First-principles data

Formula	System	Method	Remark	Result
cation-codoped polar orthorhombic ZrO2 containing In (3.12% of cation sites) and Ta (3.12% of cation sites)	stress-free, one quasi-random Zr30InTaO64 cell, uniform polarization reversal with the polar and spacer layers swapping roles	r2SCAN+rVV10	not checked against measurements	total energy change on polarization reversal with the dopant configuration frozen -0.4 meV per formula unit; ½ΔP on switching, c-axis component 53.5 μC cm⁻²
gaseous Ir(EtCp)(cod)	name: (1,5-cyclooctadiene)(ethylcyclopentadienyl)iridium	B2GP-PLYP-D3(BJ)//ωB97X-D3(BJ)	not checked against measurements; the ion is at best metastable	EA_ad -0.73 eV; anion VDE 0.31 eV